{"formula": "the reaction SiF2CH3* → CH3* + SiF2* on Si-terminated tetragonal MoSi2(112)", "xc": "harmonic transition-state theory on optB88-vdW//rev-vdW-DF2", "remark": "the same calculation in rev-vdW-DF2 missed its lab check on barriers; only an estimate, as no saddle converged", "log10 of the forward rate constant in s⁻¹ (200 °C)": 1.9, "log10 of the forward rate constant in s⁻¹ (300 °C)": 3.6, "log10 of the forward rate constant in s⁻¹ (400 °C)": 4.9, "log10 of the backward rate constant in s⁻¹ (300 °C, per site at unit coverages)": 3.8}
{"formula": "the reaction Ti(cyclo[CCHCHCHCH])(CH3)2(Cp)* → Ti(CH3)2(Cp)* + cyclo[CCHCHCHCH]* on N/Ti-terminated TiN(100)", "xc": "harmonic transition-state theory on optB88-vdW//rev-vdW-DF2", "remark": "the same calculation in rev-vdW-DF2 missed its lab check on barriers; only an estimate, as no saddle converged", "log10 of the forward rate constant in s⁻¹ (200 °C)": 7.2, "log10 of the forward rate constant in s⁻¹ (300 °C)": 8.3, "log10 of the forward rate constant in s⁻¹ (400 °C)": 9.1}
{"formula": "the reaction CCCCHO* + O* → CCCCO* + OH* on Ru(10-11)", "xc": "harmonic transition-state theory on optB88-vdW//rev-vdW-DF2", "remark": "the same calculation in rev-vdW-DF2 missed its lab check on barriers", "log10 of the forward rate constant in s⁻¹ (200 °C, per site at unit coverages)": -6.4, "log10 of the forward rate constant in s⁻¹ (300 °C, per site at unit coverages)": -2.8, "log10 of the forward rate constant in s⁻¹ (400 °C, per site at unit coverages)": -0.3, "log10 of the backward rate constant in s⁻¹ (300 °C, per site at unit coverages)": 2.8}
{"formula": "CH2C(O)CC(C)O* fragmentation step giving CH2C(C)O* + CCO* on an Mo(110) slab", "xc": "harmonic transition-state theory on optB88-vdW//rev-vdW-DF2", "remark": "the same calculation in rev-vdW-DF2 missed its lab check on barriers", "log10 of the forward rate constant in s⁻¹ (200 °C)": 7.6, "log10 of the forward rate constant in s⁻¹ (300 °C)": 8.7, "log10 of the forward rate constant in s⁻¹ (400 °C)": 9.5, "log10 of the backward rate constant in s⁻¹ (300 °C, per site at unit coverages)": 4.0}
{"formula": "the reaction H2O* + Cl* → HCl* + OH* on Ir(111)", "xc": "harmonic transition-state theory on rev-vdW-DF2", "remark": "this method missed its lab check on barriers", "log10 of the forward rate constant in s⁻¹ (200 °C, per site at unit coverages)": -1.5, "log10 of the forward rate constant in s⁻¹ (300 °C, per site at unit coverages)": 1.0, "log10 of the forward rate constant in s⁻¹ (400 °C, per site at unit coverages)": 2.8, "log10 of the backward rate constant in s⁻¹ (300 °C, per site at unit coverages)": 12.0}
{"formula": "the reaction NH3* + Cl* → NH2* + HCl* on N-terminated ε-TaN(10-11)", "xc": "harmonic transition-state theory on optB88-vdW//rev-vdW-DF2", "remark": "the same calculation in rev-vdW-DF2 missed its lab check on barriers; freeing the products takes more than this barrier; only an estimate, as no saddle converged; a reactant or product has no intact minimum", "log10 of the forward rate constant in s⁻¹ (200 °C, per site at unit coverages)": -5.8, "log10 of the forward rate constant in s⁻¹ (300 °C, per site at unit coverages)": -2.4, "log10 of the forward rate constant in s⁻¹ (400 °C, per site at unit coverages)": 0.1}
{"formula": "the reaction SiHI2* → SiHI* + I* on Ni-terminated δ-Ni2Si(100) (axes b < a < c)", "xc": "harmonic transition-state theory on optB88-vdW//rev-vdW-DF2", "remark": "the same calculation in rev-vdW-DF2 missed its lab check on barriers; no saddle was found on the path; further bonds break past the saddle", "log10 of the forward rate constant in s⁻¹ (200 °C)": 13.0, "log10 of the forward rate constant in s⁻¹ (300 °C)": 13.1, "log10 of the forward rate constant in s⁻¹ (400 °C)": 13.1, "log10 of the backward rate constant in s⁻¹ (300 °C, per site at unit coverages)": 8.4}
{"formula": "the reaction CH3CH(CH3)CH(CH3)CH3* → CH3CH(CH3)C(CH3)CH3* + H* on Ru/Si-terminated CsCl-type RuSi(110)", "xc": "harmonic transition-state theory on rev-vdW-DF2", "remark": "this method missed its lab check on barriers; the barrier may be too low, as DFT didn't follow the whole path", "log10 of the forward rate constant in s⁻¹ (200 °C)": -1.4, "log10 of the forward rate constant in s⁻¹ (300 °C)": 1.0, "log10 of the forward rate constant in s⁻¹ (400 °C)": 2.6, "log10 of the backward rate constant in s⁻¹ (300 °C, per site at unit coverages)": 6.6, "log10 of the reaction probability per collision from the gas (300 °C)": -10.4}
{"formula": "ligand dissociation AlH(N(CH3)3)* → AlH* + N(CH3)3* on the Al/Ni-terminated (110) facet of NiAl", "xc": "harmonic transition-state theory on rev-vdW-DF2", "remark": "this method missed its lab check on barriers", "log10 of the forward rate constant in s⁻¹ (200 °C)": 7.0, "log10 of the forward rate constant in s⁻¹ (300 °C)": 8.1, "log10 of the forward rate constant in s⁻¹ (400 °C)": 8.9, "log10 of the backward rate constant in s⁻¹ (300 °C, per site at unit coverages)": 8.5}
{"formula": "C–H bond cleavage in adsorbed cyclopentadiene to give adsorbed Cp and H on Ni/Si-terminated NiSi(111)", "xc": "harmonic transition-state theory on rev-vdW-DF2", "remark": "this method missed its lab check on barriers", "log10 of the forward rate constant in s⁻¹ (200 °C)": 5.5, "log10 of the forward rate constant in s⁻¹ (300 °C)": 6.9, "log10 of the forward rate constant in s⁻¹ (400 °C)": 7.9, "log10 of the backward rate constant in s⁻¹ (300 °C, per site at unit coverages)": 2.6, "log10 of the reaction probability per collision from the gas (300 °C)": 0.0}
{"formula": "the reaction CH4* → CH3* + H* on Rh(111)", "xc": "harmonic transition-state theory on optB88-vdW//rev-vdW-DF2", "remark": "the same calculation in rev-vdW-DF2 missed its lab check on barriers", "log10 of the forward rate constant in s⁻¹ (200 °C)": 4.8, "log10 of the forward rate constant in s⁻¹ (300 °C)": 5.9, "log10 of the forward rate constant in s⁻¹ (400 °C)": 6.7, "log10 of the backward rate constant in s⁻¹ (300 °C, per site at unit coverages)": 8.9, "log10 of the reaction probability per collision from the gas (300 °C)": -5.0}
{"formula": "*SiI2 → *SiI + *I on t-WSi2(112) (tetragonal phase, Si-terminated)", "xc": "harmonic transition-state theory on RPBE//rev-vdW-DF2", "remark": "a pose with a barely broken bond is lower; the saddle is mainly another motion than the bond's breaking", "log10 of the forward rate constant in s⁻¹ (200 °C)": 11.6, "log10 of the forward rate constant in s⁻¹ (300 °C)": 11.7, "log10 of the forward rate constant in s⁻¹ (400 °C)": 11.8}
{"formula": "N2H4* → 2 NH2* on W(110)", "xc": "harmonic transition-state theory on rev-vdW-DF2", "remark": "this method missed its lab check on barriers", "log10 of the forward rate constant in s⁻¹ (200 °C)": 11.4, "log10 of the forward rate constant in s⁻¹ (300 °C)": 11.7, "log10 of the forward rate constant in s⁻¹ (400 °C)": 12.0, "log10 of the backward rate constant in s⁻¹ (300 °C, per site at unit coverages)": -13.1, "log10 of the reaction probability per collision from the gas (300 °C)": 0.0}